DFT results

Cs3GaO3 in C2/m / r2SCAN / mean net atomic charge of Cs from Bader analysis: 0.81 e / mean net atomic charge of Ga from Bader analysis: 1.78 e / mean net atomic charge of O from Bader analysis: -1.40 e
Na2Ba5Br12 in C2/m / r2SCAN+rVV10 / mean net atomic charge of Na from Bader analysis: 0.87 e / mean net atomic charge of Ba from Bader analysis: 1.58 e / mean net atomic charge of Br from Bader analysis: -0.80 e
NbNi6Al in P-6m2 / r2SCAN / mean net atomic charge of Nb from Bader analysis: 1.25 e / mean net atomic charge of Ni from Bader analysis: -0.55 e / mean net atomic charge of Al from Bader analysis: 2.03 e
Y2RuSnC in P4/mmm / r2SCAN / mean net atomic charge of Y from Bader analysis: 1.68 e / mean net atomic charge of Ru from Bader analysis: -0.43 e / mean net atomic charge of Sn from Bader analysis: -1.33 e / mean net atomic charge of C from Bader analysis: -1.61 e
CsNa2PSe4 in I-42m / r2SCAN+rVV10 / mean net atomic charge of Cs from Bader analysis: 0.77 e / mean net atomic charge of Na from Bader analysis: 0.85 e / mean net atomic charge of P from Bader analysis: 0.59 e / mean net atomic charge of Se from Bader analysis: -0.77 e
La2CoSnO6 in P21/c / r2SCAN+U / mean net atomic charge of La from Bader analysis: 2.16 e / mean net atomic charge of Co from Bader analysis: 1.40 e / mean net atomic charge of Sn from Bader analysis: 2.51 e / mean net atomic charge of O from Bader analysis: -1.37 e
BaMo3(BO3)4 in C2 / r2SCAN+U / mean net atomic charge of Ba from Bader analysis: 1.64 e / mean net atomic charge of Mo from Bader analysis: 2.19 e / mean net atomic charge of B from Bader analysis: 2.42 e / mean net atomic charge of O from Bader analysis: -1.49 e
C15H26Br2N2Zn in P1 / r2SCAN+rVV10 / mean net atomic charge of N from Bader analysis: -1.09 e / mean net atomic charge of H from Bader analysis: 0.02 e / mean net atomic charge of Zn from Bader analysis: 1.08 e / mean net atomic charge of C from Bader analysis: 0.13 e / mean net atomic charge of Br from Bader analysis: -0.63 e
La2RhGe3 in Fmmm / r2SCAN / mean net atomic charge of La from Bader analysis: 1.56 e / mean net atomic charge of Rh from Bader analysis: -1.04 e / mean net atomic charge of Ge from Bader analysis: -0.69 e
ScTi2Zn9 in R-3m / r2SCAN / mean net atomic charge of Sc from Bader analysis: 1.53 e / mean net atomic charge of Ti from Bader analysis: 1.15 e / mean net atomic charge of Zn from Bader analysis: -0.43 e
PrRhGe in Pnma / r2SCAN / mean net atomic charge of Pr from Bader analysis: 1.47 e / mean net atomic charge of Rh from Bader analysis: -1.00 e / mean net atomic charge of Ge from Bader analysis: -0.47 e
LiSr2PtO6 in P21/c / r2SCAN / mean net atomic charge of Li from Bader analysis: 0.91 e / mean net atomic charge of Sr from Bader analysis: 1.65 e / mean net atomic charge of Pt from Bader analysis: 2.08 e / mean net atomic charge of O from Bader analysis: -1.05 e